First-principles data

[DFT (PBEsol)] rhombohedral Sc2HgC in R-3m: calculated density = 7.19 g/cc, electronic DOS g(EF) = 1.04 per eV per atom
[r2SCAN meta-GGA] LiSn in Pmma: calculated density = 5.07 g/cc, cohesive energy (E_coh) = 2.73 eV per atom, electronic DOS g(EF) = 0.261 per eV per atom
[r2SCAN meta-GGA] tetragonal AcPb2Bi in P4/mmm: calculated density = 10.82 g/cc, energy relative to competing phases = 103 meV/atom, cohesive energy (E_coh) = 3.41 eV per atom, electronic DOS g(EF) = 0.66 per eV per atom
[r2SCAN meta-GGA] cubic CaGa in Pm-3m: calculated density = 3.75 g/cc, energy relative to competing phases = 57 meV/atom, cohesive energy (E_coh) = 2.94 eV per atom, electronic DOS g(EF) = 0.43 per eV per atom